Calculated properties

At the HSE06 with spin–orbit coupling level, Al0.25Ga0.75As0.75P0.25/Al0.9375Ga0.0625As on AlAs0.8125P0.1875(110) shows a conduction band offset ΔE_c (positive if lower in Al0.25Ga0.75As0.75P0.25) of -0.200 eV, a valence band offset ΔE_v (positive if lower in Al0.9375Ga0.0625As) of 0.273 eV, a calculated band gap of Al0.25Ga0.75As0.75P0.25 of 1.85 eV and a calculated band gap of Al0.9375Ga0.0625As of 1.92 eV.
According to r²SCAN+rVV10 with HSE06 band edges, P-3m1 SiTe2(0001) on C2/m In2Ge2O7(010) (remark: this method failed a lab check: a barrier's change between two metals on one substrate) has a Φ_Bn of 1.34 eV and a Φ_Bp of 2.54 eV.
According to r2SCAN meta-GGA, the (001) face of TiW4 in C2/m has an electron work function of 3.91 eV.
At the r²SCAN+rVV10 with HSE06 band edges level, a ZrS2/MoSSe van der Waals heterostructure (remark: this method failed a lab check: barrier for holes) shows a valence band offset ΔE_v (positive if lower in ZrS2) of 1.35 eV.
According to r²SCAN+rVV10, an I4/mmm SnF4(001)/F-43m InP(110) stack, fit 2 has a work per unit area to separate the interface into two free surfaces of 0.408 J/m2, a shortest interatomic distance across the interface of 2.33 Å and an interface dipole barrier of 1.59 eV.
According to r2SCAN meta-GGA, LaSi on InP(110) has an areal energy density of the interface of -0.828 J/m2.
At the r²SCAN+rVV10 level, a Fm-3m Au(100)/C2/c V2Se9(110) stack (remark: this method failed a lab check: work of separation) shows a work per unit area to separate the interface into two free surfaces of 0.825 J/m2.
At the r²SCAN+rVV10 with HSE06 band edges level, Pmmn RuB2(001) on a R3m MoS2(0001) substrate (remark: this method failed a lab check: a barrier's change between two metals on one substrate) shows a Φ_Bn of 0.384 eV and a Φ_Bp of 1.03 eV.
According to r2SCAN meta-GGA, the (001) face of Zr4TiN5 in I4/m has an electron work function of 2.22 eV.
According to r²SCAN+rVV10, a R3m InSe(0001)/P6_3/mmc MoSe2(0001) stack has a work per unit area to separate the interface into two free surfaces of 0.266 J/m2, a shortest interatomic distance across the interface of 3.57 Å and an interface dipole barrier of 0.0153 eV.
According to r²SCAN+rVV10 with HSE06 band edges, monolayer GeSe on RuO2(110) (remark: the sheet didn't stay whole; this method failed a lab check: a barrier's change between two contacts, against spectra) has a Φ_Bn of 1.11 eV and a Φ_Bp of 0.761 eV.
At the r²SCAN+rVV10 with HSE06 band edges level, Cmcm Nb2B3(010) on a P-43m Cu3NbSe4(110) substrate (remark: this method failed a lab check: a barrier's change between two metals on one substrate) shows a Φ_Bn of 0.933 eV and a Φ_Bp of 1.22 eV.
At the r²SCAN+rVV10 level, P6/mmm YSi2(10-10) on Fm-3m Al(100), fit 2 shows a work per unit area to separate the interface into two free surfaces of 2.21 J/m2, a shortest interatomic distance across the interface of 2.60 Å and a contact potential of 0.242 eV.
According to r²SCAN+rVV10 with HSE06 band edges, Cmcm BaPdS2(010) on top of F-43m ZnSe(110) has a valence band offset ΔE_v (positive if lower in ZnSe) of -0.174 eV and a conduction band offset ΔE_c (positive if lower in ZnSe) of -1.31 eV.
According to r²SCAN+rVV10 with HSE06 band edges, P4_2/mnm MgF2(110) on top of P6_3mc AlN(10-10) has a valence band offset ΔE_v (positive if lower in AlN) of -4.07 eV and a conduction band offset ΔE_c (positive if lower in AlN) of -0.0801 eV.
At the r²SCAN+rVV10 with HSE06 band edges level, I4/mmm Sr2ZnN2(001) on top of Pm-3m SrTiO3(110), fit 2 shows a valence band offset ΔE_v (positive if lower in SrTiO3) of 2.80 eV and a conduction band offset ΔE_c (positive if lower in SrTiO3) of 1.09 eV.
According to r²SCAN+rVV10, P63mc CdSe(10-10) on I4/mmm Ba2SnO4(001) has a work per unit area to separate the interface into two free surfaces of 0.574 J/m2, a shortest interatomic distance across the interface of 2.22 Å and an interface dipole barrier of 2.58 eV.
According to r²SCAN+rVV10 with HSE06 band edges, Pnma Ca2GeO4(101) on Fm-3m Rb2SnCl6(111), fit 2 has a valence band offset ΔE_v (positive if lower in Rb2SnCl6) of 1.81 eV and a conduction band offset ΔE_c (positive if lower in Rb2SnCl6) of 3.49 eV.
At the r²SCAN+rVV10 level, a P-62m CaP(10-10)/Cmce BaB2Se6(001) stack shows a work per unit area to separate the interface into two free surfaces of 0.787 J/m2, a shortest interatomic distance across the interface of 2.39 Å and an interface dipole barrier of -1.42 eV.
According to r²SCAN+rVV10, an I4_1/amd Sn(110)/I4/mmm Pa(110) stack has a work per unit area to separate the interface into two free surfaces of 2.27 J/m2, a shortest interatomic distance across the interface of 3.15 Å and a contact potential of 0.835 eV.
At the r²SCAN+rVV10 level, rhombohedral perovskite-structured LaAlO3(11−20) with a CuAu(101) overlayer shows an interfacial separation of 2.15 Å.
At the r2SCAN meta-GGA level, Y5Zr3N8 in R-3m shows a negative of the reaction energy with solid Cu of 0.00 eV per Cu atom and a weight gain in the first step of copper uptake of 0.0 %.
According to r²SCAN+rVV10 with HSE06 band edges, I-42m Cu2CdSnS4(001) on top of Pnma BaH2(100) has a valence band offset ΔE_v (positive if lower in BaH2) of 0.984 eV and a conduction band offset ΔE_c (positive if lower in BaH2) of -1.83 eV.
According to r²SCAN+rVV10, a P6_3/mmc Hf2S(0001)/Fm-3m Mg2Ge(111) stack has a shortest interatomic distance across the interface of 2.82 Å and an interface dipole barrier of 1.66 eV.